First-principles data

NiSi$_2$ (Fm$\bar{3}$m), one H atom captured by the Ni monovacancy, H adjacent to 2 Si
functional: r2SCAN meta-GGA
net Bader charge of hydrogen: -0.68 e
V$_{Bader}$(H): 5.6 Å³

V_O filled by one H in amorphous In-Si-O, In:Si = 14:1, H attached to In (1.81 Å) and a second In (1.98 Å), 2.69 Å from the closest O, charge state q = 0
functional: r2SCAN meta-GGA
remark: a learned potential made the glass
q$_{Bader}$(H): -0.42 e

V_O filled by one H in amorphous In-Sn-O, In:Sn = 1:1, charge: 0, H–Sn bond: 1.75 Å, H–In bond: 1.97 Å, nearest O to H: 2.19 Å
functional: r2SCAN meta-GGA
remark: a learned potential made the glass
q$_{Bader}$(H): -0.38 e

excess hydrogen atom in a-W$_{64}$B$_{20}$N$_{16}$, in one cell, at the highest saddle of the easiest endless path, with nearby atoms W 1.86, B 1.93, W 1.94, W 2.22, W 2.35 Å away
functional: r2SCAN meta-GGA
remark: a learned potential made the glass
Bader effective charge of H: -0.39 e
estimated hydrogen partial volume v_H: 2.8 Å³
largest displacement magnitude among host atoms (on B): 0.61 Å

GaN (P6$_3$mc), (10$\bar{1}$0) cleavage with H occupying interstitial sites on the fracture plane, wurtzite, 6.04 H atoms/nm² (1 per primitive surface cell), charge-neutral supercell, cleaved across an interlayer spacing of 1.84 Å, both faces terminated by Ga and N, H on the relaxed cleavage surface
functional: r2SCAN meta-GGA
net Bader charge of hydrogen: 0.40 e
d$_{min}$(H-N): 1.022 Å
height of hydrogen relative to the outermost substrate atom: 0.79 Å
H magnetic moment: 0.00 Bohr magnetons

V_O filled by one H in amorphous In-Y-O, In:Y = 5:1, charge state 0, H–In bonds 1.87 and 1.97 Å, H–Y bond 2.65 Å, shortest H–O distance 2.44 Å
functional: r2SCAN meta-GGA
remark: a learned potential made the glass
q$_{Bader}$(H): -0.46 e